Computed values

Li2PbF6 (space group P-31m) by PET-MAD-S 1.6 (machine-learned potential) => B0 61 GPa
In4AlSb5 (space group I-4m2), (100) facet, t_film = 6.9 Å by DFT (LDA) => E_vac − E_CBM 4.6 eV
Sc2ZnAl3 (space group P63/mmc), Cu substituting for Zn, 1 in 6 by DFT-r2SCAN => substitutional energy -0.1 eV
Ba4SbBiO (space group I4mm) by DFT-PBEsol => Debye temperature from elastic constants 180.5 K